Calculated properties

* β-Ga2O3 (C2/m), Ga self-interstitial neighboring a S-for-O substitution: r2SCAN (remark: at or just beyond a band edge in HSE06) charge-state transition level (+/−) referenced to the VBM 3.62 eV
* K3BAs2 (C2/c), B vacancy: HSE06 charge-state transition level (+/0) referenced to the VBM 0.61 eV, charge-state transition level (+/0) under the CBM 1.50 eV, charge-state transition level (0/−) referenced to the VBM 1.29 eV, charge-state transition level (0/−) under the CBM 0.82 eV
* ordered CaSe0.2S0.8 (C2/m), S monovacancy, site 4i at 0.4 0 0.1: HSE06 (remark: further charges may be stable) charge-state transition level (2+/+) referenced to the VBM 1.60 eV, charge-state transition level (2+/+) under the CBM 1.64 eV, charge-state transition level (+/0) referenced to the VBM 2.61 eV, charge-state transition level (+/0) under the CBM 0.63 eV
* calcium zinc oxide Ca2ZnO3 (Cmc21), H at an interstitial site: HSE06 charge-state transition level (+/−) referenced to the VBM 3.38 eV, charge-state transition level (+/−) under the CBM 0.69 eV
* lithium titanium oxide Li2Ti6O13 (C2/m), F-for-O substitution, site 4i at 0.16 0 0.9: r²SCAN with HSE06 band edges (remark: further charges may be stable) charge-state transition level (+/0) referenced to the VBM 3.87 eV, charge-state transition level (+/0) under the CBM 0.76 eV
* α-Al2O3 (R-3c), interstitial O next to interstitial O: PBE0 charge-state transition level (2+/+) referenced to the VBM 1.34 eV, charge-state transition level (+/0) referenced to the VBM 1.75 eV, charge-state transition level (0/2−) referenced to the VBM 4.44 eV
* IrS2 (Pnma), P on S's site, site 4c at 0.26 0.25 0.68: HSE06 charge-state transition level (0/−) referenced to the VBM 0.05 eV, charge-state transition level (0/−) under the CBM 1.08 eV
* CaSe2O5 (Pbca), C on O's site, site 8c at 0.21 0.21 0.01: HSE06 (remark: further charges may be stable) charge-state transition level (0/−) referenced to the VBM 2.92 eV, charge-state transition level (0/−) under the CBM 1.98 eV, charge-state transition level (−/2−) referenced to the VBM 3.32 eV, charge-state transition level (−/2−) under the CBM 1.58 eV
* barium tin telluride Ba5SnTe6 (C2/m), H at an interstitial site: DD-RSH-CAM charge-state transition level (+/−) referenced to the VBM 1.32 eV, charge-state transition level (+/−) under the CBM 1.23 eV
* Bi2Si3O9 (P63/m), C on O's site, site 12i at 0.08 0.66 0.61: HSE06 charge-state transition level (+/−) referenced to the VBM 2.50 eV, charge-state transition level (+/−) under the CBM 2.58 eV, charge-state transition level (−/2−) referenced to the VBM 3.54 eV, charge-state transition level (−/2−) under the CBM 1.54 eV
* ordered Mg0.75Hg0.25Te (P-43m), Te self-interstitial: HSE06 charge-state transition level (2+/+) referenced to the VBM 0.13 eV, charge-state transition level (2+/+) under the CBM 1.86 eV, charge-state transition level (+/0) referenced to the VBM 0.62 eV, charge-state transition level (+/0) under the CBM 1.37 eV
* barium phosphide BaP10 (Cmc21), P monovacancy, site 4a at 0 0.45 0.94: r²SCAN with HSE06 band edges (remark: further charges may be stable) charge-state transition level (+/−) referenced to the VBM 1.22 eV, charge-state transition level (+/−) under the CBM 0.73 eV